Computed values

According to transition-state theory on HSE06-D3(BJ)//r2SCAN+rVV10 with a ωB97M-V cluster correction, the etch step (*O)(*Si)(*SiH)SiH + HCl(g) → (*O)(*SiH)SiHCl + *SiH (HCl breaking the Si-Si back bond; O inserted in one of its back bonds) on Si(100)-(2×1), with one H on each dimer atom (1.18 nm² cell) (remark: r2SCAN+rVV10 missed its lab check on barriers) has a log10 k (k in s⁻¹, reaction from the adsorbed state, 25 °C) of -15.8, a log10 k (k in s⁻¹, reaction from the adsorbed state, 250 °C) of -3.8 and a log10 k (k in s⁻¹, reaction from the adsorbed state, 600 °C) of 2.6.

According to transition-state theory on HSE06-D3(BJ)//r2SCAN+rVV10, the etch step *OH + *OH → *O + H2O(g) (H2O forming from OH and a neighbouring OH; once the site has reacted with 2 HBr) on clean rutile SnO₂(110) surface (1.29 nm² surface cell) (remark: not checked against measurements; sensitive to the slab's thickness; the initial surface may have a lower form; the products lie above the transition state) has a decadic logarithm of the rate coefficient in s⁻¹ for passage over the barrier at 25 °C of -24.6, a decadic logarithm of the rate coefficient in s⁻¹ for passage over the barrier at 250 °C of -8.2 and a decadic logarithm of the rate coefficient in s⁻¹ for passage over the barrier at 600 °C of 0.5.